formula  space group  case  theory  result
CaMg$_2$P$_2$  I4/mmm  -  MACE-MPA-0 (machine-learned potential)  wavenumber of the lowest-lying optical phonon at the Brillouin zone centre (negative if imaginary) -43.49 cm⁻¹
C$_8$H$_6$N$_2$O$_2$Te$_4$  P$\bar{1}$  under biaxial strain of -3% in the (010) plane  rVV10  atomic volume 14.0 Å³/atom
Cr$_2$TiW$_2$N$_5$  P3m1  (0001) plane strained biaxially by +2%, remaining dimensions unchanged  r²SCAN  electronic DOS in a window of about ±0.2 eV centered on the Fermi energy 0.447 states/eV per atom; degree of spin polarisation around E$_F$ 67.85 %; maximum spin magnetic moment on a single atom 1.914 μ_B
IrCo$_2$PdGa$_4$  C2/m  ordered, space group R$\bar{3}$m  HSE06  electronic DOS in a window of about ±0.4 eV centered on the Fermi energy 0.246 states/eV per atom; degree of spin polarisation around E$_F$ -2.34 %; maximum spin magnetic moment on a single atom 1.643 μ_B
CaMnSb$_2$  P4/nmm  (001) plane strained biaxially by +3%, remaining dimensions unchanged  PBEsol+DMFT  largest long-lived d-shell local moment in the paramagnetic state 4.686 μ_B; largest instantaneous d-shell moment m$_{inst}$ 4.723 μ_B
Cs2ScI5  P4/mmm  -0.75% uniaxial strain along [001]  PET-OMat-S (machine-learned potential)  atomic volume 52.5 Å³/atom
AgTaNbSb$_3$  I2$_1$2$_1$2$_1$  at the lattice parameters of CuTaNbSb$_3$  r²SCAN  electronic DOS in a window of about ±0.4 eV centered on the Fermi energy 0.497 states/eV per atom
BaRh$_3$Ge$_2$  P6/mmm  -  PBEsol  incompressibility 142 GPa